Calculated properties

otherwise clean Si(001)-2×1 with an in-plane strain of −1.5%, reaction SiH2Cl* → SiH2* + Cl* (decomposition of an adsorbed fragment; the group's Cl moves to a surface Si atom that is three or more bonds from its site, and its Si atom bonds to a surface Si atom that is two bonds from its site) at the two atoms of one dimer (Si-SiH2Cl and Si-Cl), 2.29 nm² cell / r2SCAN+rVV10 (remark: a state with two lone dangling bonds may have a lower, spin-polarized form) / zero-point vibrational contribution to the energy of reaction: 0.01 eV
amorphous HfOF2, reaction HfBr3* + F* → Hf vacancy + HfFBr3(g) at a top Hf atom (originally bonded to 6 F), 1.39 nm² cell / r2SCAN+rVV10 (remark: not checked against measurements; a state may be metastable; one site of one small amorphous model) / E_des of the etch product: 2.76 eV
clean bixbyite Y2O3(111) surface, surface Y atom (bonded to 5 O, and to Cl of the adsorbate; 1.1 Å below the adsorbate-free surface's top heavy atom) beside reacted MoO2Cl2 (split into ClMoO2 (on O and Y) and Cl (on Y)), coverage 0.52 per nm² / HSE06 ΔSCF on r2SCAN+rVV10 geometries (remark: its lab check passed, but had no case like this; its calibration, in a metal, may not carry over; other products may be lower; less sure for a transition metal in a compound) / Y 3d5/2 XPS binding energy referred to the vacuum level of the surface before adsorption and calibrated to a single measured peak: 161.64 eV
non-crystalline TiO2 with 4.1 surface OH groups per square nanometer, TiCl4 adsorbed on a full inhibitor layer of butanethiol (bound by BuSH + OH* → C4H9S* + H2O; 2.7 per nm²), less one molecule per cell,, 1.46 nm² cell / transition-state theory on HSE06-D3(BJ)//r2SCAN+rVV10 (remark: not checked against measurements; one patch of a glass that a learned potential made; with estimated vibrations) / Arrhenius E_a for molecular desorption at 250 °C: 1.78 eV / log10(k_des/s⁻¹) for molecular desorption at 150 °C: -4.0 / log10(k_des/s⁻¹) for molecular desorption at 250 °C: 0.0 / log10(k_des/s⁻¹) for molecular desorption at 350 °C: 2.8
individual silver atom on a bare (0001)-oriented alpha-Al2O3 substrate / rev-vdW-DF2 (remark: the same calculation in r2SCAN+rVV10 missed its lab check on metal adatoms) / E_b of the adatom relative to the free atom (negative = bound): -0.654 eV
H segregant at the Ti-terminated Rh(111)/TiN(111) coincidence interface, one solute atom per 1.00 nm², matched at 16:13 surface cells, rotated by 13.9°, TiN strained by -0.4% and -0.4% / RPBE (remark: not checked against measurements; an idealized interface, with no sites tried inside the TiN) / ΔE_seg for the lowest-energy segregation site, bulk Rh interstitial reference (negative = attractive): -0.28 eV
Y2Rh3Ge [R-3m, #166] / DFT (r2SCAN) (remark: not checked against measurements) / combined area of the spin-up and spin-down Fermi surfaces: 22.6 Å⁻² / average Fermi velocity: 5.25 ×10⁵ m/s / density of states at the Fermi level: 0.526 states/(eV atom)
3C-SiC, iron interstitial defect, neutral, 2 unpaired electrons / HSE06 (partly with r2SCAN force constants) + T-matrix (remark: not checked against measurements; leaves out scattering by the defect's spin or reorientation; from a small supercell, whose images affect the defect strongly) / resonance frequency for phonon scattering: 4.8 THz
reaction Ir(cod)(Cp)* + H* → Ir(cod)* + CpH* on Ir(211), cod: 1,5-cyclooctadiene / RPBE//rev-vdW-DF2 (remark: the path may rise further; only an estimate, as no saddle converged) / barrier height from the separately adsorbed reactants: 0.18 eV
gaseous TiS, name: titanium monosulfide / ωB97M-V//ωB97X-D3(BJ) (remark: spin-contaminated) / negative-ion energy change on relaxing from the neutral's geometry: -0.04 eV
amorphous indium gallium zinc oxide with an atomic ratio of In:Ga:Zn = 5:1:6, In atom (bonded to 6 O at 2.10 to 2.31 Å), defect-free, quenched sample 4 / HSE06 on r2SCAN geometries (remark: such values missed their lab check, which had only other elements; a learned potential made the glass) / ¹¹⁵In quadrupolar coupling constant C_Q: 147 MHz
aqueous oxidation of the Ge-Si bond of GeH-Si at a corner of a ten-atom cage cut from silicon and capped with H, as on a (111) face, with Si elsewhere (a cluster model of SiGe) by peracetic acid, 3 further explicit waters, etchant at 1 mol/L, multistep oxidation / ωB97M-V/SMD//B3LYP-D4 (remark: this method missed its lab check; the change with temperature is unreliable; ωB97M-V's barriers for Ge and SiGe are far above those from measured etch rates) / Δ‡G at 80 °C (greatest increase from the reactants or any preceding local minimum): 125.9 kJ mol⁻¹ / log10 of the pseudo-first-order Eyring rate constant per bond in s⁻¹ at 80 °C and 1 mol/L etchant: -5.8
the gas-phase dissociative electron attachment e⁻ + TaCpCl4 → TaCl4⁻ + Cp / B2GP-PLYP-D3(BJ)//ωB97X-D3(BJ) (remark: not checked against measurements; a ground state's spin is unsure) / thermodynamic threshold energy at 0 K: 1.46 eV
tetragonal GeO2, germanium vacancy defect adjacent to an oxygen vacancy defect, in its lowest form at each charge / DFT (r2SCAN) (remark: the supercell may bias an open shell's anisotropy; not checked against measurements) / lowest of the three principal elastic dipole components, charge -1, Fermi level pinned to the VBM (positive = lattice dilation): -2.0 eV / middle eigenvalue of the elastic dipole tensor, charge state -1, E_F at the valence band maximum (positive for lattice expansion): 3.6 eV / highest principal component of the elastic dipole tensor, P_max (charge state -1, Fermi level at the valence band maximum, positive for expansion of the host): 13.2 eV
process HF + Si(OH)(GeH3)2(SiH3) → SiF(OH)(GeH3)2 + SiH4 in the aqueous phase, undissociated molecules at 1 mol/L in pure water, no explicit solvent / r2SCAN-D4/SMD//B3LYP-D4 (remark: checked against only a few measurements; the continuum hydrates HF too weakly) / reaction free energy at 25 °C: -128.9 kJ mol⁻¹
gas-phase dissociative electron attachment e⁻ + SiMe2(nBu) → SiMe(nBu)⁻ + CH3 / r2SCAN-D4//ωB97X-D3(BJ) (remark: not checked against measurements) / thermodynamic threshold energy at 0 K: 2.10 eV
amorphous ternary oxide containing gallium and zinc in a mole ratio of 1 to 1, O atom (neighbours Ga at 1.90 Å (which has 4 O), Ga at 1.92 Å (4 O), Ga at 2.12 Å (4 O), Zn at 2.38 Å (5 O); 1.84 Å from the defect) at an O vacancy (charge +1; the missing O was bonded to 1 Ga and 2 Zn; nearest metals Ga at 1.6 Å, Zn at 1.6 Å, Zn at 2.5 Å, Ga at 3.3 Å and Ga at 3.3 Å) / LAK on r2SCAN geometries (remark: a learned potential made the glass; this form is never the stable one in HSE06) / atomic s spin population ρ_s in the PAW sphere: 0.011 electrons / on-site p spin magnetisation within the PAW radius: 0.080 electrons
SiOCH, modeled as methylated amorphous SiO2 with 2.8 Si-CH3 and 1.4 OH per nm², reaction [CH2O3S]H* + RuO4 → [CH2O3S]ORuO2(OH)* at a full inhibitor layer of methanesulfonic acid (bound by MeSO3H + OH* → CH3SO3* + H2O; 0.7 per nm²), 1.45 nm² cell / ωB97M-V//r2SCAN+rVV10 (remark: not checked against measurements; one patch of a glass that a learned potential made; the slab may have a lower form) / reaction energy with the products still adsorbed, referenced to the separated reactants: -2.06 eV
a free-standing (101) film of 12 cation layers cut from polar orthorhombic (Pca21) Hf0.5Zr0.5O2, polar axis c, Hf and Zr in alternate planes, with 1 × (OH⁻ added on the positive face and H⁺ added on the negative face) per 37 Å² cell / one-shot HSE06 on r2SCAN+rVV10 orbitals and geometries (remark: not checked against measurements) / surface energy γ (mean of both faces, relative to the crystal and free H2O at 0 K): 1.2 J m⁻² / total energy referenced to the bulk monoclinic (P21/c) crystal and isolated H2O molecules at T = 0 K: 296.5 meV per cation / ΔE_bulk of the parent phase relative to the m-phase (P21/c): 66.1 meV per cation / energy of reaction of the pristine film with H2O, per charge pair formed on its faces (negative if exothermic): -3.205 eV
Te-substituted 3C-SiC (F-43m) at a doping level of 3.0×10²¹ atoms/cm³ (6.25% of C lattice positions), periodic array of neutral dopants, at the undoped r2SCAN lattice, no spin-orbit coupling / LAK on r2SCAN geometries (remark: not checked against measurements) / mean energy of the Te p level in the valence band (above the valence band edge): -0.83 eV / bottom of the Te p level in the valence band (above the valence band edge): -1.13 eV / top of the Te p level in the valence band (above the valence band edge): -0.33 eV / filling of the Te p level in the valence band: 100 % / share on Te of the Te p level in the valence band: 28 %
an adlayer of NH3 on Si-terminated TiSi(210) (axes b < c < a), 0.97 nm² cell / harmonic free energies on rev-vdW-DF2 (remark: not checked against measurements; rough, and ignores reactions) / steady coverage at thermodynamic equilibrium under 10 Pa NH3 at 200 °C: 1.0 per nm² / steady coverage at thermodynamic equilibrium under 10 Pa NH3 at 300 °C: 0.0 per nm² / steady coverage at thermodynamic equilibrium under 10 Pa NH3 at 400 °C: 0.0 per nm²
reaction 1/2 [RhCl(CO)2]2(g) + 1/2 [AlCl3]2(g) + 2 H2(g) → RhAl(s) + 2 CO(g) + 4 HCl(g) / r2SCAN+rVV10//rev-vdW-DF2 (remark: this method missed its lab check, putting depositions too far uphill) / electronic energy of reaction: 3.28 eV / Gibbs free energy of reaction at 200 °C and 1 bar partial pressure of each gas: 1.11 eV / Gibbs free energy of reaction at 300 °C and 1 bar partial pressure of each gas: 0.69 eV / Gibbs free energy of reaction at 400 °C and 1 bar partial pressure of each gas: 0.27 eV
surface reaction CF2O_ads → CF2_ads + O_ads on single-crystal Rh(211) / rev-vdW-DF2 / O–C distance in the transition state, breaking bond: 2.09 angstrom / ν‡ (magnitude of the imaginary frequency, fixed slab): 355 cm^-1 / net adsorbate charge at the transition state from Bader analysis: -0.73 e / ZPE correction to E_a,fwd: -0.04 eV
aqueous half-reaction [Co(OH)4(H2O)2]⁻ + e⁻ ⇌ [Co(OH)4]²⁻ + 2 H2O / PBE0-D3(BJ)/SMD//B3LYP-D4 with 12 explicit outer waters (remark: the method's mean absolute error on like measurements is 0.19 V) / standard-state reduction potential referenced to SHE: 1.05 V
B3 AlP, tungsten on the aluminum site, charge +1, 2 unpaired electrons / r2SCAN + T-matrix (remark: not checked against measurements; the defect's scattering is probably a little low; a weak resonance can come from the cell's size; leaves out scattering by the defect's spin or reorientation) / resonance frequency for phonon scattering: 2.3 THz
gas-phase dissociative electron attachment e⁻ + BH2(NHMe) → BH(NHMe) + H⁻ / ωB97M-V//ωB97X-D3(BJ) (remark: not checked against measurements) / thermodynamic threshold energy at 0 K: 3.81 eV
monoclinic HfO2, oxygen self-interstitial, net spin 0 μB at charge 0 and 1 μB at charge -1 / DFT (r2SCAN) (remark: one charge is never the lowest (negative U); this method missed its lab check) / (0/-) acceptor level above the valence band: 1.92 eV / (0/-) acceptor level below the conduction band: 2.67 eV
gas-phase electron-impact dissociative ionization TiOCl + e⁻ → O⁺ + TiCl + 2e⁻ / ωB97M-V//ωB97X-D3(BJ) (remark: not checked against measurements) / thermodynamic threshold energy at 0 K: 20.66 eV
8-formula-unit anatase TiO2 cell containing 1 Nd_Ti and 1 F_O, lowest arrangement found, stress-free, space group Cm, the ideal anatase cell's axes a ≤ b, single domain at 0 K and fixed strain / r2SCAN+rVV10 with PBEsol's Born charges and ε∞ (remark: this method missed its lab check; a very soft mode makes the permittivity uncertain along one axis; functionals disagree over twofold along one direction; the cell is polar, so this may be a frozen ferroelectric's response; its symmetry isn't settled) / static relative permittivity ε_r (lowest principal value): 24.7 / median eigenvalue of the static permittivity tensor ε_s: 35.5 / max. principal static k-value: 193
Au adsorbed on free-standing single-layer InSe / hybrid DFT (HSE06) (remark: such sites, shapes and spins missed their lab check) / Bader charge of the Au atom in charge state 0: -0.09 e / net magnetic moment from spin at q = -1: 0.0 μ_B / d(Au–Se) to the nearest neighbour at q = -1: 2.42 angstrom / Bader charge of the Au atom in charge state -1: -0.10 e
B1-phase AlN with Gd occupying 16.7% of cation sites, stress-free, one quasi-random Al40Gd8N48 cell / r2SCAN+rVV10 / cell volume per cation: 19.43 Å^3
reaction MoCl* + H* → Mo* + HCl* on Si-terminated hexagonal MoSi2(10-11) / optB88-vdW//rev-vdW-DF2 (remark: this method puts whole depositions too far uphill) / reaction energy at infinite separation of the adsorbed species: 2.23 eV